Computed values

La3Ca2Ge5 (space group Cmcm) | DFT (r2SCAN) | volume: 26.1 A^3/atom
GeSiN2S (space group P21/c) | r²SCAN+rVV10 | volume: 14.4 A^3/atom